First-principles data

* AlN (P63mc, no. 186), ordered alloy with C substituting for 1 of 8 N atoms, wurtzite structure, neutral Al8N7C cell of symmetry Cm, in tension along [0001], other stresses relaxed: r2SCAN (remark: the cell distorts with no load, and only one orientation of that was followed; past the peak, where the crystal may have given way) ε_trans along [11-20] at ε_axial = +3.4% -1.6 %
* RuAl (Pm-3m), in compression along [111], other stresses relaxed: r2SCAN (remark: past the first instability in r2SCAN) transverse strain along [1-10] at 24% compressive strain 7.5 %, transverse strain along [1-10] at 26% compressive strain 8.3 %, transverse strain along [1-10] at 28% compressive strain 9.1 %, transverse strain along [1-10] at 30% compressive strain 9.9 %
* cubic C (Fd-3m, no. 227), relaxed [100] tensile loading at a fixed hydrostatic pressure of −2 GPa, stress and strain measured from equilibrium at that pressure: r2SCAN ε_trans along [010] at ε_axial = +15% -0.3 %, ε_trans along [010] at ε_axial = +17.5% 0.0 %, ε_trans along [010] at ε_axial = +20% 0.2 %, ε_trans along [010] at ε_axial = +22.5% 0.5 %, ε_trans along [010] at ε_axial = +25% 0.8 %, ε_trans along [010] at ε_axial = +27.5% 1.2 %
* trigonal SiO2 (P3121, no. 152), α-quartz phase, tensile loading in the [2-1-10] direction, remaining stresses relaxed to zero: r2SCAN lateral strain ε_lat normal to the plane containing the load axis and [01-10] at 1% longitudinal tensile strain -0.1 %, lateral strain ε_lat normal to the plane containing the load axis and [01-10] at 2.5% longitudinal tensile strain -0.3 %, lateral strain ε_lat normal to the plane containing the load axis and [01-10] at 5% longitudinal tensile strain -0.9 %, lateral strain ε_lat normal to the plane containing the load axis and [01-10] at 7.5% longitudinal tensile strain -1.7 %, lateral strain ε_lat normal to the plane containing the load axis and [01-10] at 10% longitudinal tensile strain -2.8 %, lateral strain ε_lat normal to the plane containing the load axis and [01-10] at 12.5% longitudinal tensile strain -3.9 %
* cubic Al (Fm-3m, no. 225), uniaxial tension along [111] superimposed on a constant hydrostatic pressure of 8 GPa, other stress components relaxed, stress and strain relative to the hydrostatic state: r2SCAN (remark: past the first instability in r2SCAN) ε_trans along [1-10] at ε_axial = +20% -3.0 %, ε_trans along [1-10] at ε_axial = +22.5% -3.3 %, ε_trans along [1-10] at ε_axial = +25% -3.4 %, ε_trans along [1-10] at ε_axial = +27.5% -3.6 %, ε_trans along [1-10] at ε_axial = +30% -3.7 %, ε_trans along [1-10] at ε_axial = +32.5% -3.9 %
* cubic CaF2 (Fm-3m, no. 225), CaF2 prototype, tensile axis ∥ [110], all other σij = 0: r2SCAN (remark: past the first instability in r2SCAN) lateral strain ε_lat normal to the plane containing the load axis and [001] at 27.5% longitudinal tensile strain -7.8 %, lateral strain ε_lat normal to the plane containing the load axis and [001] at 30% longitudinal tensile strain -8.2 %, lateral strain ε_lat normal to the plane containing the load axis and [001] at 32.5% longitudinal tensile strain -8.5 %
* cubic CoSi2 (Fm-3m, no. 225), fluorite phase, constant 2 GPa hydrostatic tensile prestress, uniaxial tension along [100] with all other stresses relaxed, stress and strain measured from the prestressed state: r2SCAN (remark: run without spin, though a magnetic state lies lower at the highest stress; past the first instability in r2SCAN) ε_trans along [010] at ε_axial = +15% -4.8 %, ε_trans along [010] at ε_axial = +17.5% -5.5 %, ε_trans along [010] at ε_axial = +20% -6.0 %, ε_trans along [010] at ε_axial = +22.5% -6.5 %, ε_trans along [010] at ε_axial = +25% -6.9 %, ε_trans along [010] at ε_axial = +27.5% -7.3 %
* Cu (Fm-3m), in tension along [100], other stresses relaxed: r2SCAN lateral strain ε_lat normal to the plane containing the load axis and [010] at 1% longitudinal tensile strain -0.4 %, lateral strain ε_lat normal to the plane containing the load axis and [010] at 2.5% longitudinal tensile strain -1.0 %, lateral strain ε_lat normal to the plane containing the load axis and [010] at 5% longitudinal tensile strain -1.8 %, lateral strain ε_lat normal to the plane containing the load axis and [010] at 7.5% longitudinal tensile strain -2.6 %
* Si (Fd-3m), under a constant hydrostatic pressure of 8 GPa, in tension along [111], other stresses relaxed, stress and strain counted from the hydrostatic state: r2SCAN ε_trans along [1-10] at ε_axial = +1% -0.2 %, ε_trans along [1-10] at ε_axial = +2.5% -0.6 %, ε_trans along [1-10] at ε_axial = +5% -1.0 %, ε_trans along [1-10] at ε_axial = +7.5% -1.5 %, ε_trans along [1-10] at ε_axial = +10% -1.9 %, ε_trans along [1-10] at ε_axial = +12.5% -2.3 %
* cubic Ta (Im-3m, no. 229), uniaxial tension along [100] superimposed on a constant hydrostatic pressure of 8 GPa, other stress components relaxed, stress and strain relative to the hydrostatic state: r2SCAN ε_trans along [010] at ε_axial = +1% -0.4 %, ε_trans along [010] at ε_axial = +2.5% -0.9 %, ε_trans along [010] at ε_axial = +5% -1.7 %, ε_trans along [010] at ε_axial = +7.5% -2.6 %, ε_trans along [010] at ε_axial = +10% -3.4 %, ε_trans along [010] at ε_axial = +12.5% -4.2 %
* cubic InP (F-43m, no. 216), uniaxial tension along [100] superimposed on a constant hydrostatic pressure of 4 GPa, other stress components relaxed, stress and strain relative to the hydrostatic state: r2SCAN ε_trans along [010] at ε_axial = +15% -4.8 %, ε_trans along [010] at ε_axial = +17.5% -5.4 %, ε_trans along [010] at ε_axial = +20% -6.0 %, ε_trans along [010] at ε_axial = +22.5% -6.5 %, ε_trans along [010] at ε_axial = +25% -6.9 %
* GaAs (F-43m, no. 216), ordered alloy with Sb substituting for 1 of 4 As atoms, P-43m Ga4As3Sb cell, zero net charge, [111] tensile loading, transverse and shear stresses relaxed: r2SCAN ε_trans along [1-10] at ε_axial = +15% -1.4 %, ε_trans along [1-10] at ε_axial = +16.2% -1.4 %, ε_trans along [1-10] at ε_axial = +17.5% -1.3 %